[r2SCAN] LiSe8 [#5]: volume per atom = 28.4 Å3/atom
[AM05] SrRu2Si2 [#139]: volume per atom = 17.7 Å3/atom